Within DFT-LDA, Cu7In (space group Fm-3m) is found to have a DOS within ~0.4 eV of E<sub>F</sub> of 0.266 states/eV per atom.
Au substituting for Ru in Ba2RuIrGa6 (space group Fm-3m) (1 in 4) was studied in r2SCAN meta-GGA, where its DOS within ~0.4 eV of E<sub>F</sub> equals 0.350 states/eV per atom.
Within DFT (PBEsol), the Nb<sub>Zn</sub><sup>0</sup> defect in ZnNb<sub>4</sub>C<sub>2</sub>P (space group P-6m2, #187) (supercell size: 32 atoms) is found to have a DOS within ~0.4 eV of E<sub>F</sub> of 0.388 states/eV per atom.
Within r2SCAN meta-GGA, the Ni<sub>Pd</sub> defect in PbPd<sub>2</sub>La<sub>2</sub> (space group P4/mbm, #127) (substitution level 1/12) is found to have a DOS within ~0.4 eV of E<sub>F</sub> of 0.558 states/eV per atom.
Within r2SCAN meta-GGA, Cr4Ru8BeSn3 (space group Pm-3m) (remark: not the ground state) is found to have a DOS within ~0.4 eV of E<sub>F</sub> of 0.758 states/eV per atom, a spin polarization near E<sub>F</sub> of 50.78 %, a G<sub>VRH</sub> of 104.2 GPa, a Young's modulus E in the Hill approximation of 267.1 GPa, a Γ-point frequency of the computational cell's topmost phonon branch of 345.0 cm⁻¹ and a largest atomic spin magnetic moment of 2.806 Bohr magnetons.
The V<sub>Zn</sub><sup>0</sup> defect in ZnNi<sub>2</sub>IrSc<sub>4</sub> (space group R-3m, #166) (supercell size: 32 atoms) was studied in WC, where its DOS within ~0.4 eV of E<sub>F</sub> equals 0.675 states/eV per atom.
Within DFT (PBEsol), Ga<sub>5</sub>Mn<sub>2</sub>Hf (space group C2/m, #12) (remark: doubtful: it relaxed to a cell whose proportions differ from the given one's by over 8%) is found to have a DOS within ~0.4 eV of E<sub>F</sub> of 0.418 states/eV per atom, a spin polarization near E<sub>F</sub> of -11.67 % and a largest atomic spin magnetic moment of 2.317 Bohr magnetons.
Within r2SCAN meta-GGA, Ag (remark: doubtful) is found to have a DOS within ~0.4 eV of E<sub>F</sub> of 0.314 states/eV per atom.
The Zn<sub>Ag</sub> defect in Cu<sub>3</sub>Ag<sub>2</sub>Pt (space group Pmmm, #47) (substitution level 1/12) was studied in r2SCAN+D3(BJ), where its DOS within ~0.4 eV of E<sub>F</sub> equals 0.304 states/eV per atom.
Within r2SCAN+SOC, In<sub>4</sub>Ag<sub>3</sub>Ba (space group P4/mmm, #123) is found to have a DOS within ~0.4 eV of E<sub>F</sub> of 0.415 states/eV per atom.
The Ni<sub>Cu</sub><sup>0</sup> defect (next to 12 Cu and 1 Ni) in Cu<sub>4</sub>Ag<sub>2</sub>Ni (space group I4mm, #107) (supercell size: 35 atoms) was studied in r2SCAN meta-GGA, where its DOS within ~0.4 eV of E<sub>F</sub> equals 0.461 states/eV per atom.
HfTiGe (space group P4/nmm) was studied in LAK, where its DOS within ~0.4 eV of E<sub>F</sub> equals 0.705 states/eV per atom.